Relaxed structures from a DFT study of these cases:
- HfCl4 adsorbed on a full inhibitor layer of trichloro(propyl)silane (bound by Si(nPr)Cl3 + H* → SiC3H7Cl2* + HCl; 2.5 per nm²) on amorphous HfO2 with 6.7 OH per nm²
- the reaction HfCl4 → HfCl3* + Cl* at a full inhibitor layer of trichloro(propyl)silane (bound by Si(nPr)Cl3 + H* → SiC3H7Cl2* + HCl; 2.5 per nm²) on amorphous HfO2 with 6.7 OH per nm²
- the reaction O-H* + HfCl4 → O-HfCl3* + HCl at a full inhibitor layer of trichloro(propyl)silane (bound by Si(nPr)Cl3 + H* → SiC3H7Cl2* + HCl; 2.5 per nm²) on amorphous HfO2 with 6.7 OH per nm²
- the reaction O-[C3H7Cl2Si]* + HfCl4 → O-HfCl3* + [C3H7Cl2Si]Cl* at a full inhibitor layer of trichloro(propyl)silane (bound by Si(nPr)Cl3 + H* → SiC3H7Cl2* + HCl; 2.5 per nm²) on amorphous HfO2 with 6.7 OH per nm²
- HfCl4 adsorbed on a full inhibitor layer of trichloro(propyl)silane (bound by Si(nPr)Cl3 + H* → SiC3H7Cl2* + HCl; 2.5 per nm²), less one molecule per cell, on amorphous HfO2 with 6.7 OH per nm²
- the reaction O-H* + HfCl4 → O-HfCl3* + HCl at a full inhibitor layer of trichloro(propyl)silane (bound by Si(nPr)Cl3 + H* → SiC3H7Cl2* + HCl; 2.5 per nm²), less one molecule per cell, on amorphous HfO2 with 6.7 OH per nm²
- the reaction O-[C3H7Cl2Si]* + HfCl4 → O-HfCl3* + [C3H7Cl2Si]Cl* at a full inhibitor layer of trichloro(propyl)silane (bound by Si(nPr)Cl3 + H* → SiC3H7Cl2* + HCl; 2.5 per nm²), less one molecule per cell, on amorphous HfO2 with 6.7 OH per nm²

They can include metastable forms and reference structures, such as a clean host or a free molecule. Learned potentials proposed many of the starting structures, and made any amorphous part.

A slab (C9Cl6H32Hf28O63Si3), relaxed in r2SCAN+rVV10 with the first 49 atoms held:
141
Lattice="11.0452 0 0 -0.3012 10.8186 0 0 0 30" pbc="T T F"
H 3.936 6.808 6
O 4.147 7.473 6.655
H 0.503 1.544 7.021
H 2.618 3.776 7.005
O 1.034 0.885 7.479
O 1.971 3.436 7.627
H 6.892 8.544 7.691
O 1.544 9.102 7.87
O 9.528 8.735 8.066
Hf 3.057 7.979 8.209
H 4.377 10.627 8.22
O 2.018 6.307 8.3
O 4.565 9.685 8.312
O 6.901 8.257 8.61
Hf -0.088 9.996 8.559
O 10.165 4.413 8.75
Hf 2.333 1.742 8.914
O 4.261 1.958 8.916
Hf 1.026 4.792 8.981
H 6.879 6.044 8.958
O 9.872 0.572 9.287
O 6.962 5.309 9.578
O 7.571 2.533 9.751
Hf 8.725 8.243 9.782
O 1.72 0.124 9.932
Hf 5.617 9.168 10.042
O 1.548 3.061 10.13
Hf 8.717 4.309 10.109
O 3.958 7.954 10.117
Hf 5.618 2.347 10.356
O 9.403 6.454 10.389
O 10.53 9.066 10.431
O 5.564 0.263 10.567
Hf 8.797 1.012 10.78
O 7.66 9.826 10.836
O 0.983 5.385 10.872
O 5.046 4.194 10.951
O 6.887 7.56 10.973
O 9.74 2.813 11.216
Hf 6.206 5.764 11.69
O 1.466 8.172 11.661
Hf 0.733 10.249 11.7
Hf -0.152 6.857 11.828
Hf 0.517 3.438 11.92
O 7.726 4.499 11.956
O 4.279 2.079 12.061
O 6.846 1.814 12.203
Hf 3.387 7.977 12.179
O 5.192 9.052 12.168
O 9.946 0.159 12.274
O 0.973 1.466 12.335
O 4.172 6.112 12.327
Hf 5.155 0.305 12.646
O 10.296 5.036 12.59
O 2.798 10.177 12.562
Hf 7.386 8.699 12.745
Hf 4.016 4.013 12.752
O 9.409 8.099 12.774
O 2.092 3.805 13.171
O 6.766 6.876 13.478
O 6.677 10.453 13.506
Hf 7.48 3.125 13.62
O 5.755 4.224 13.612
O 0.461 9.903 13.727
O 0.385 6.882 13.898
Hf 10.79 1.063 13.995
O -0.072 3.146 14.208
O 3.043 8.107 14.226
O 8.858 1.72 14.265
O 4.4 0.198 14.551
Hf 10.206 5.15 14.57
Hf 10.161 8.589 14.73
Hf 2.25 10.088 14.749
O 8.268 4.695 14.782
O 7.975 8.776 14.822
H 5.763 4.925 14.857
O 3.209 5.133 14.966
Hf 7.927 0.124 15.149
O 1.586 1.207 15.085
O 6.558 1.861 15.094
Hf 1.85 3.326 15.171
Hf 1.956 6.787 15.336
O 3.866 2.835 15.42
Hf 7.402 6.723 15.408
O 9.649 10.517 15.402
O 9.459 6.847 15.597
O 0.777 5.057 15.74
O 5.833 5.376 15.782
O 1.036 8.602 15.842
Hf 4.977 1.308 16.136
O 6.382 7.885 16.726
O 6.246 10.661 16.693
Hf 4.217 4.649 16.759
O 3.135 10.632 16.834
H 6.156 9.691 16.88
O 3.117 6.491 17.035
H 5.656 7.471 17.207
O 2.319 3.736 17.375
O 5.154 2.857 17.566
Cl 10.582 2.819 17.678
H 0.378 10.772 17.824
H 3.173 6.98 17.866
Cl 8.063 5.351 18.01
H 0.599 9.082 18.178
Si 2.652 10.299 18.339
H 5.574 2.871 18.434
Si 1.111 3.965 18.427
O 5.067 5.469 18.46
Cl 0.46 5.923 18.628
C 0.829 10.085 18.552
Cl 3.721 8.662 19.079
Si 6.415 5.502 19.289
Cl 3.687 0.96 19.587
H 6.63 7.853 19.698
H 10.181 10.22 19.85
C 0.224 10.298 19.943
H 3.575 3.888 20.127
H 1.569 2.372 20.207
C 1.461 3.457 20.164
H 0.723 0.499 20.284
H 8.843 6.909 20.437
C 6.687 6.98 20.36
Cl 6.557 3.775 20.451
C 2.708 4.129 20.748
H 2.598 5.218 20.705
H 0.536 8.277 20.668
H 0.573 3.712 20.755
H 5.834 7.058 21.045
C 0.713 9.307 20.99
C 8.006 6.99 21.139
H 1.784 9.414 21.175
H 8.143 9.143 21.362
H 8.06 6.106 21.78
H 0.197 9.458 21.939
C 8.169 8.246 21.985
H 3.13 2.611 22.234
C 2.98 3.692 22.182
H 9.118 8.238 22.522
H 3.874 4.173 22.58
H 7.368 8.332 22.721
H 2.14 3.943 22.833

A slab (C9Cl9H31Hf29O63Si3), relaxed in r2SCAN+rVV10 with the first 49 atoms held:
144
Lattice="11.0452 0 0 -0.3012 10.8186 0 0 0 32.5" pbc="T T F"
H 3.936 6.808 6
O 4.147 7.473 6.655
H 0.503 1.544 7.021
H 2.618 3.776 7.005
O 1.034 0.885 7.479
O 1.971 3.436 7.627
H 6.892 8.544 7.691
O 1.544 9.102 7.869
O 9.528 8.735 8.066
Hf 3.057 7.979 8.209
H 4.377 10.627 8.22
O 2.018 6.307 8.3
O 4.565 9.685 8.312
O 6.901 8.257 8.61
Hf -0.088 9.996 8.559
O 10.165 4.413 8.75
Hf 2.333 1.742 8.914
O 4.261 1.958 8.916
Hf 1.026 4.792 8.981
H 6.879 6.044 8.958
O 9.872 0.572 9.287
O 6.962 5.309 9.578
O 7.571 2.533 9.751
Hf 8.725 8.243 9.782
O 1.72 0.124 9.932
Hf 5.617 9.168 10.042
O 1.548 3.061 10.13
Hf 8.717 4.309 10.109
O 3.958 7.954 10.117
Hf 5.618 2.347 10.356
O 9.403 6.454 10.389
O 10.53 9.066 10.431
O 5.564 0.263 10.567
Hf 8.797 1.012 10.78
O 7.66 9.826 10.836
O 0.983 5.385 10.872
O 5.046 4.194 10.951
O 6.887 7.56 10.973
O 9.74 2.813 11.216
Hf 6.206 5.764 11.69
O 1.466 8.172 11.661
Hf 0.733 10.249 11.7
Hf -0.152 6.857 11.828
Hf 0.517 3.438 11.92
O 7.726 4.499 11.956
O 4.279 2.079 12.061
O 6.846 1.814 12.203
Hf 3.387 7.977 12.179
O 5.192 9.052 12.168
O 9.949 0.162 12.258
O 0.957 1.478 12.322
O 4.166 6.113 12.328
O 10.309 5.029 12.599
O 2.796 10.171 12.552
Hf 5.166 0.3 12.675
Hf 3.996 4.025 12.675
O 9.405 8.096 12.78
Hf 7.378 8.71 12.768
O 2.105 3.761 13.226
O 6.777 6.838 13.463
O 5.661 4.174 13.64
O 6.676 10.452 13.556
Hf 7.417 3.086 13.666
O 0.447 9.895 13.715
O 0.409 6.848 13.897
Hf 10.76 1.061 13.981
O 3.031 8.087 14.222
O 8.822 1.717 14.257
O -0.083 3.147 14.258
O 4.354 0.2 14.553
Hf 10.217 5.128 14.581
O 8.249 4.714 14.736
Hf 10.141 8.581 14.738
Hf 2.217 10.113 14.752
O 7.949 8.722 14.853
O 1.609 1.225 15.011
H 5.678 4.888 14.95
O 6.457 1.898 15.117
O 3.179 5.095 15.097
Hf 1.84 3.347 15.212
Hf 7.918 0.127 15.254
Hf 1.935 6.818 15.343
O 9.646 10.497 15.34
Hf 7.409 6.64 15.364
O 9.459 6.813 15.559
O 0.79 5.055 15.801
O 0.994 8.583 15.831
O 5.835 5.327 15.851
Hf 4.927 1.231 16.235
O 3.718 2.883 16.168
O 5.876 7.87 16.262
H 5.938 8.872 16.381
H 4.972 7.566 16.47
O 6.092 10.416 16.552
O 2.97 10.628 16.819
Hf 4.153 4.796 16.957
O 3.35 6.821 16.973
Cl 8.563 1.529 17.542
Cl 0.391 2.741 17.629
H 3.251 7.226 17.844
Cl 8.169 5.504 17.873
H 0.29 9.96 17.988
O 5.497 1.427 18.126
O 2.66 4.424 18.237
H 1.068 8.451 18.332
Cl 8.132 9.014 18.284
Si 2.588 10.339 18.366
Hf 6.861 0.137 18.534
O 5.308 5.148 18.553
Cl 0.231 6.026 18.719
C 0.991 9.481 18.686
Si 1.231 4.232 18.88
Cl 4.258 9.17 19.051
Si 6.677 5.265 19.347
Cl 2.951 1.17 19.563
H 6.641 7.581 20.063
H 10.489 9.047 20.085
C 0.427 9.526 20.11
Cl 7.16 3.513 20.287
H 8.999 6.794 20.431
H 0.249 10.566 20.398
C 1.107 3.714 20.647
C 6.854 6.634 20.567
H 1.035 2.627 20.723
Cl 6.938 0.123 20.909
H 1.519 7.81 20.861
H 3.238 3.831 21.009
H 0.176 4.123 21.053
C 1.308 8.844 21.148
C 8.244 6.69 21.216
H 6.078 6.494 21.33
H 2.264 9.359 21.273
C 2.316 4.229 21.447
H 2.384 5.319 21.353
H 8.447 5.739 21.718
H 8.255 8.801 21.699
H 0.816 8.826 22.121
C 8.383 7.841 22.202
H 9.367 7.831 22.676
C 2.231 3.844 22.917
H 2.192 2.758 23.03
H 7.63 7.778 22.991
H 1.333 4.26 23.379
H 3.097 4.208 23.472

A slab (C9Cl10H32Hf29O63Si3), relaxed in r2SCAN+rVV10 with the first 49 atoms held:
146
Lattice="11.0452 0 0 -0.3012 10.8186 0 0 0 32.5" pbc="T T F"
H 3.936 6.808 6
O 4.147 7.473 6.655
H 0.503 1.544 7.021
H 2.618 3.776 7.005
O 1.034 0.885 7.479
O 1.971 3.436 7.627
H 6.892 8.544 7.691
O 1.544 9.102 7.869
O 9.528 8.735 8.066
Hf 3.057 7.979 8.209
H 4.377 10.627 8.22
O 2.018 6.307 8.3
O 4.565 9.685 8.312
O 6.901 8.257 8.61
Hf -0.088 9.996 8.559
O 10.165 4.413 8.75
Hf 2.333 1.742 8.914
O 4.261 1.958 8.916
Hf 1.026 4.792 8.981
H 6.879 6.044 8.958
O 9.872 0.572 9.287
O 6.962 5.309 9.578
O 7.571 2.533 9.751
Hf 8.725 8.243 9.782
O 1.72 0.124 9.932
Hf 5.617 9.168 10.042
O 1.548 3.061 10.13
Hf 8.717 4.309 10.109
O 3.958 7.954 10.117
Hf 5.618 2.347 10.356
O 9.403 6.454 10.389
O 10.53 9.066 10.431
O 5.564 0.263 10.567
Hf 8.797 1.012 10.78
O 7.66 9.826 10.836
O 0.983 5.385 10.872
O 5.046 4.194 10.951
O 6.887 7.56 10.973
O 9.74 2.813 11.216
Hf 6.206 5.764 11.69
O 1.466 8.172 11.661
Hf 0.733 10.249 11.7
Hf -0.152 6.857 11.828
Hf 0.517 3.438 11.92
O 7.726 4.499 11.956
O 4.279 2.079 12.061
O 6.846 1.814 12.203
Hf 3.387 7.977 12.179
O 5.192 9.052 12.168
O 9.936 0.16 12.266
O 0.952 1.469 12.322
O 4.171 6.108 12.34
O 10.308 5.027 12.605
O 2.807 10.161 12.554
Hf 5.166 0.305 12.663
Hf 4.007 4.022 12.697
O 9.4 8.101 12.766
Hf 7.372 8.725 12.761
O 2.114 3.732 13.222
O 6.794 6.84 13.431
O 6.658 10.461 13.559
Hf 7.435 3.089 13.671
O 5.67 4.134 13.681
O 0.453 9.888 13.712
O 0.391 6.853 13.893
Hf 10.754 1.053 13.987
O 3.028 8.087 14.212
O 8.814 1.699 14.289
O -0.085 3.136 14.25
O 4.299 0.342 14.532
Hf 10.198 5.128 14.591
Hf 10.142 8.564 14.719
Hf 2.224 10.103 14.735
O 8.25 4.679 14.762
O 7.972 8.762 14.845
O 1.591 1.206 15.027
H 5.771 4.795 15.038
O 3.215 5.041 15.084
O 6.491 1.891 15.196
Hf 1.846 3.312 15.209
Hf 7.919 0.106 15.269
Hf 1.939 6.803 15.328
Hf 7.327 6.707 15.357
O 9.664 10.485 15.354
O 9.418 6.818 15.555
O 0.808 5.037 15.771
O 1.002 8.556 15.825
O 5.903 5.256 15.931
O 5.799 7.945 15.965
Hf 4.977 1.168 16.237
O 3.714 2.832 16.234
H 4.946 7.572 16.223
H 5.831 9.347 16.317
O 5.985 10.378 16.447
O 2.983 10.518 16.797
Hf 4.143 4.791 16.95
O 3.303 6.758 16.936
Cl 0.352 2.731 17.629
Cl 8.623 0.949 17.733
H -0.1 10.45 17.746
H 3.252 7.264 17.768
Cl 7.736 7.099 18.138
H 0.394 8.817 18.14
O 5.648 1.852 18.181
Si 2.294 10.253 18.244
O 2.661 4.406 18.265
C 0.507 9.861 18.442
O 5.315 5.263 18.556
Cl 0.12 5.986 18.595
H 4.87 2.12 18.701
Cl 8.046 3.989 18.691
Si 1.203 4.244 18.856
Si 6.728 5.565 19.183
Cl 3.325 8.732 19.241
Cl 2.984 1.081 19.447
H 9.028 9.51 19.472
Hf 7.143 1.522 19.667
C 0.036 10.053 19.893
H 0.163 0.297 20.077
H 10.012 8.187 20.098
C 9.818 9.259 20.182
Cl 6.253 10.178 20.254
C 1.029 3.793 20.628
H 0.819 9.744 20.594
H 1.378 2.769 20.784
H -0.039 3.795 20.876
H 9.041 6.205 20.883
C 6.879 6.052 20.952
H 6.634 7.122 20.981
Cl 9.033 1.776 21.076
Cl 5.68 2.772 21.073
H 2.85 4.801 21.225
H 9.44 9.465 21.185
H 1.404 5.779 21.404
C 1.8 4.766 21.534
H 6.109 5.531 21.526
H 8.445 4.733 21.624
C 8.27 5.811 21.554
C 8.417 6.454 22.926
H 8.269 7.534 22.868
C 1.71 4.359 22.999
H 2.16 3.376 23.153
H 0.668 4.307 23.323
H 9.41 6.271 23.342
H 2.23 5.072 23.642
H 7.681 6.052 23.626

A slab (C9Cl10H32Hf29O63Si3), relaxed in r2SCAN+rVV10 with the first 49 atoms held:
146
Lattice="11.0452 0 0 -0.3012 10.8186 0 0 0 32.5" pbc="T T F"
H 3.936 6.808 6
O 4.147 7.473 6.655
H 0.503 1.544 7.021
H 2.618 3.776 7.005
O 1.034 0.885 7.479
O 1.971 3.436 7.627
H 6.892 8.544 7.691
O 1.544 9.102 7.869
O 9.528 8.735 8.066
Hf 3.057 7.979 8.209
H 4.377 10.627 8.22
O 2.018 6.307 8.3
O 4.565 9.685 8.312
O 6.901 8.257 8.61
Hf -0.088 9.996 8.559
O 10.165 4.413 8.75
Hf 2.333 1.742 8.914
O 4.261 1.958 8.916
Hf 1.026 4.792 8.981
H 6.879 6.044 8.958
O 9.872 0.572 9.287
O 6.962 5.309 9.578
O 7.571 2.533 9.751
Hf 8.725 8.243 9.782
O 1.72 0.124 9.932
Hf 5.617 9.168 10.042
O 1.548 3.061 10.13
Hf 8.717 4.309 10.109
O 3.958 7.954 10.117
Hf 5.618 2.347 10.356
O 9.403 6.454 10.389
O 10.53 9.066 10.431
O 5.564 0.263 10.567
Hf 8.797 1.012 10.78
O 7.66 9.826 10.836
O 0.983 5.385 10.872
O 5.046 4.194 10.951
O 6.887 7.56 10.973
O 9.74 2.813 11.216
Hf 6.206 5.764 11.69
O 1.466 8.172 11.661
Hf 0.733 10.249 11.7
Hf -0.152 6.857 11.828
Hf 0.517 3.438 11.92
O 7.726 4.499 11.956
O 4.279 2.079 12.061
O 6.846 1.814 12.203
Hf 3.387 7.977 12.179
O 5.192 9.052 12.168
O 9.94 0.16 12.263
O 0.953 1.469 12.32
O 4.173 6.108 12.34
O 10.31 5.027 12.605
O 2.807 10.162 12.555
Hf 5.166 0.305 12.663
Hf 4.007 4.022 12.698
O 9.4 8.101 12.766
Hf 7.372 8.724 12.76
O 2.114 3.731 13.223
O 6.795 6.839 13.432
O 6.658 10.46 13.558
Hf 7.437 3.089 13.671
O 5.671 4.134 13.68
O 0.454 9.889 13.712
O 0.391 6.854 13.893
Hf 10.757 1.054 13.987
O 3.029 8.087 14.212
O 8.817 1.699 14.284
O -0.084 3.137 14.252
O 4.303 0.34 14.533
Hf 10.198 5.129 14.592
Hf 10.141 8.564 14.719
Hf 2.224 10.104 14.736
O 8.251 4.679 14.761
O 7.973 8.761 14.845
O 1.591 1.207 15.029
H 5.772 4.792 15.031
O 3.214 5.044 15.078
O 6.494 1.89 15.194
Hf 1.846 3.315 15.211
Hf 7.92 0.106 15.267
Hf 1.938 6.804 15.328
Hf 7.327 6.707 15.358
O 9.665 10.484 15.352
O 9.419 6.818 15.557
O 0.807 5.039 15.774
O 1.003 8.558 15.824
O 5.905 5.254 15.926
O 5.798 7.942 15.964
Hf 4.98 1.171 16.237
O 3.72 2.833 16.221
H 4.944 7.571 16.218
H 5.832 9.352 16.321
O 5.988 10.378 16.446
O 2.988 10.521 16.8
Hf 4.143 4.793 16.942
O 3.301 6.757 16.935
Cl 0.339 2.728 17.641
Cl 8.628 0.953 17.726
H 3.256 7.265 17.767
H -0.085 10.449 17.767
Cl 7.734 7.106 18.142
H 0.409 8.812 18.143
O 5.654 1.854 18.183
O 2.656 4.391 18.242
Si 2.31 10.252 18.25
O 5.308 5.27 18.55
C 0.525 9.854 18.454
Cl 0.129 5.976 18.631
H 4.877 2.117 18.706
Cl 8.042 4.004 18.691
Si 1.209 4.229 18.863
Si 6.719 5.574 19.181
Cl 3.356 8.732 19.233
Cl 2.997 1.079 19.455
H 9.041 9.536 19.487
Hf 7.157 1.526 19.664
C 0.061 10.033 19.909
H 0.205 0.277 20.109
H 10.002 8.184 20.083
C 9.829 9.257 20.188
Cl 6.273 10.185 20.267
C 1.1 3.775 20.642
H 0.84 9.701 20.603
H 1.32 2.713 20.773
H 9 6.252 20.934
Cl 9.068 1.793 21.043
H 0.066 3.92 20.974
C 6.841 6.064 20.95
H 6.588 7.133 20.973
Cl 5.709 2.775 21.084
H 3.085 4.516 21.088
H 9.459 9.45 21.196
H 1.812 5.692 21.356
C 2.067 4.633 21.474
H 6.064 5.542 21.513
H 8.412 4.758 21.636
C 8.221 5.834 21.58
C 2.03 4.254 22.948
H 8.157 7.534 22.923
C 8.322 6.455 22.966
H 2.338 3.215 23.087
H 1.022 4.359 23.354
H 9.306 6.282 23.405
H 2.7 4.884 23.536
H 7.574 6.029 23.639

A slab (C9Cl6H32Hf28O63Si3), relaxed in r2SCAN+rVV10 with the first 49 atoms held:
141
Lattice="11.0452 0 0 -0.3012 10.8186 0 0 0 30" pbc="T T F"
H 3.936 6.808 6
O 4.147 7.473 6.655
H 0.503 1.544 7.021
H 2.618 3.776 7.005
O 1.034 0.885 7.479
O 1.971 3.436 7.627
H 6.892 8.544 7.691
O 1.544 9.102 7.87
O 9.528 8.735 8.066
Hf 3.057 7.979 8.209
H 4.377 10.627 8.22
O 2.018 6.307 8.3
O 4.565 9.685 8.312
O 6.901 8.257 8.61
Hf -0.088 9.996 8.559
O 10.165 4.413 8.75
Hf 2.333 1.742 8.914
O 4.261 1.958 8.916
Hf 1.026 4.792 8.981
H 6.879 6.044 8.958
O 9.872 0.572 9.287
O 6.962 5.309 9.578
O 7.571 2.533 9.751
Hf 8.725 8.243 9.782
O 1.72 0.124 9.932
Hf 5.617 9.168 10.042
O 1.548 3.061 10.13
Hf 8.717 4.309 10.109
O 3.958 7.954 10.117
Hf 5.618 2.347 10.356
O 9.403 6.454 10.389
O 10.53 9.066 10.431
O 5.564 0.263 10.567
Hf 8.797 1.012 10.78
O 7.66 9.826 10.836
O 0.983 5.385 10.872
O 5.046 4.194 10.951
O 6.887 7.56 10.973
O 9.74 2.813 11.216
Hf 6.206 5.764 11.69
O 1.466 8.172 11.661
Hf 0.733 10.249 11.7
Hf -0.152 6.857 11.828
Hf 0.517 3.438 11.92
O 7.726 4.499 11.956
O 4.279 2.079 12.061
O 6.846 1.814 12.203
Hf 3.387 7.977 12.179
O 5.192 9.052 12.168
O 9.95 0.16 12.269
O 0.98 1.468 12.333
O 4.175 6.112 12.332
Hf 5.151 0.303 12.645
O 10.295 5.04 12.594
O 2.797 10.175 12.56
Hf 7.385 8.7 12.744
Hf 4.022 4.01 12.758
O 9.409 8.099 12.77
O 2.096 3.823 13.168
O 6.762 6.875 13.476
O 6.676 10.454 13.502
Hf 7.48 3.127 13.618
O 5.758 4.231 13.622
O 0.46 9.9 13.724
O 0.385 6.887 13.905
Hf 10.79 1.065 13.989
O -0.066 3.15 14.195
O 3.038 8.105 14.227
O 8.86 1.726 14.263
O 4.393 0.181 14.549
Hf 10.207 5.151 14.576
Hf 10.158 8.585 14.728
O 8.268 4.695 14.788
O 7.98 8.776 14.813
Hf 2.238 10.084 14.754
H 5.776 4.896 14.904
O 3.214 5.137 14.992
Hf 7.928 0.125 15.143
O 1.585 1.205 15.081
O 6.557 1.862 15.088
Hf 1.849 3.326 15.165
O 3.864 2.834 15.398
Hf 7.395 6.716 15.398
Hf 1.963 6.789 15.351
O 9.649 10.519 15.382
O 9.45 6.844 15.605
O 0.786 5.071 15.737
O 5.852 5.338 15.831
O 1.03 8.606 15.845
Hf 4.974 1.298 16.121
O 6.35 7.907 16.653
O 6.248 10.665 16.686
Hf 4.207 4.622 16.779
H 6.158 9.691 16.864
O 3.135 10.639 16.857
O 3.133 6.492 17.064
H 5.656 7.503 17.185
O 2.284 3.695 17.37
H 0.065 10.798 17.444
Cl 10.449 2.949 17.481
O 5.099 2.81 17.568
H 3.225 6.962 17.901
H 9.702 8.772 17.888
Cl 8.047 5.624 18.218
H 1.1 8.584 18.237
H 8.848 10.254 18.348
H 5.514 2.812 18.441
Si 1.034 3.913 18.374
Si 2.845 10.189 18.379
O 5.044 5.362 18.524
C -0.027 10.402 18.459
C 9.712 9.625 18.575
Cl 0.519 5.889 18.692
C 1.18 9.522 18.795
Cl 4.214 8.725 18.96
H 0.245 0.448 19.129
Si 6.355 5.352 19.416
Cl 3.678 0.914 19.642
H 9.577 9.222 19.583
H 1.191 9.257 19.859
H 1.395 2.128 19.958
C 1.198 3.197 20.066
Cl 6.646 3.454 20.257
H 6.212 7.546 20.419
H 10.124 3.037 20.463
H 2.097 3.622 20.53
C 6.454 6.556 20.819
C -0.024 3.413 20.965
H 3.897 5.31 20.986
H 10.858 4.484 21.116
H 7.506 6.599 21.119
H 3.7 7.034 21.274
C 4.085 6.11 21.708
C 5.57 6.226 22.032
H 0.283 1.644 22.183
C 0.137 2.719 22.312
H 5.919 5.292 22.48
H 3.506 5.89 22.606
H 5.717 7.003 22.788
H 10.302 2.866 22.941
H 1.005 3.107 22.85

A slab (C9Cl10H32Hf29O63Si3), relaxed in r2SCAN+rVV10 with the first 49 atoms held:
146
Lattice="11.0452 0 0 -0.3012 10.8186 0 0 0 32.5" pbc="T T F"
H 3.936 6.808 6
O 4.147 7.473 6.655
H 0.503 1.544 7.021
H 2.618 3.776 7.005
O 1.034 0.885 7.479
O 1.971 3.436 7.627
H 6.892 8.544 7.691
O 1.544 9.102 7.869
O 9.528 8.735 8.066
Hf 3.057 7.979 8.209
H 4.377 10.627 8.22
O 2.018 6.307 8.3
O 4.565 9.685 8.312
O 6.901 8.257 8.61
Hf -0.088 9.996 8.559
O 10.165 4.413 8.75
Hf 2.333 1.742 8.914
O 4.261 1.958 8.916
Hf 1.026 4.792 8.981
H 6.879 6.044 8.958
O 9.872 0.572 9.287
O 6.962 5.309 9.578
O 7.571 2.533 9.751
Hf 8.725 8.243 9.782
O 1.72 0.124 9.932
Hf 5.617 9.168 10.042
O 1.548 3.061 10.13
Hf 8.717 4.309 10.109
O 3.958 7.954 10.117
Hf 5.618 2.347 10.356
O 9.403 6.454 10.389
O 10.53 9.066 10.431
O 5.564 0.263 10.567
Hf 8.797 1.012 10.78
O 7.66 9.826 10.836
O 0.983 5.385 10.872
O 5.046 4.194 10.951
O 6.887 7.56 10.973
O 9.74 2.813 11.216
Hf 6.206 5.764 11.69
O 1.466 8.172 11.661
Hf 0.733 10.249 11.7
Hf -0.152 6.857 11.828
Hf 0.517 3.438 11.92
O 7.726 4.499 11.956
O 4.279 2.079 12.061
O 6.846 1.814 12.203
Hf 3.387 7.977 12.179
O 5.192 9.052 12.168
O 9.947 0.179 12.272
O 0.983 1.476 12.325
O 4.184 6.125 12.343
O 10.277 5.047 12.564
O 2.784 10.198 12.573
Hf 5.176 0.308 12.653
Hf 4.043 3.973 12.812
O 9.397 8.115 12.822
Hf 7.378 8.676 12.77
O 2.082 3.974 13.153
O 6.805 6.851 13.485
O 6.714 10.45 13.508
Hf 7.456 3.157 13.58
O 5.79 4.333 13.626
O 0.435 9.9 13.719
O 0.4 6.872 13.901
Hf 10.772 1.068 13.977
O -0.066 3.152 14.133
O 2.99 8.102 14.229
O 8.847 1.761 14.311
Hf 10.246 5.148 14.537
O 4.465 0.056 14.572
O 8.276 4.751 14.727
Hf 2.237 10.095 14.727
Hf 10.16 8.608 14.759
O 6.483 1.882 14.937
O 7.874 8.71 14.938
O 1.58 1.216 15.004
O 3.863 2.841 14.96
H 5.588 5.188 14.952
Hf 1.852 3.32 15.107
O 3.229 5.242 15.115
Hf 7.894 0.18 15.162
Hf 7.516 6.605 15.39
Hf 1.914 6.784 15.378
O 9.592 10.514 15.37
O 9.535 6.835 15.596
O 0.774 5.019 15.718
O 5.733 5.608 15.862
O 1.002 8.648 15.855
Hf 4.864 1.474 15.976
O 3.297 0.158 16.8
O 6.626 0.272 16.818
Hf 4.147 4.831 16.962
O 2.359 3.535 17.239
O 2.72 6.37 17.288
Cl 4.476 8.589 17.262
Cl 10.654 2.437 17.367
O 7.223 7.456 17.449
O 5.036 2.953 17.466
Cl 8.163 4.989 17.646
H 6.514 8.106 17.578
H 6.253 10.515 17.585
H -0.202 9.928 17.966
Si 3.191 10.022 18.078
H 1.15 0.445 18.237
H 2.598 6.679 18.195
Si 1.131 3.518 18.313
H 5.376 2.9 18.369
H 1.411 8.375 18.417
H 9.976 7.513 18.574
Cl 0.264 5.328 18.663
O 4.885 5.453 18.686
C 0.502 10.335 18.696
Si 7.752 6.678 18.914
C 1.672 9.335 18.862
C 9.265 7.633 19.398
H 8.935 8.679 19.355
Cl 4.601 0.21 19.49
H 10.332 0.544 19.849
H 1.921 1.815 19.871
H 1.897 9.15 19.916
C 1.614 2.86 19.953
Cl 6.2 7.867 20.025
C -0.198 10.655 20.005
H 2.539 3.401 20.179
Cl 7.533 5.174 20.54
H 10.438 9.761 20.465
H 0.793 0.274 20.728
Hf 4.919 5.593 20.652
Cl 2.691 6.43 20.687
H -0.11 7.753 20.738
C 9.92 7.347 20.758
H 10.737 2.547 20.911
H 10.049 6.271 20.89
C 0.628 3.077 21.107
Cl 4.851 3.268 21.087
H 0.375 4.138 21.161
H 8.973 8.985 21.839
C 9.164 7.915 21.953
H 8.201 7.427 22.102
H 1.506 1.584 22.428
C 1.217 2.638 22.442
H 2.111 3.218 22.677
Cl 5.33 6.344 22.895
H 9.746 7.776 22.865
H 0.499 2.778 23.251
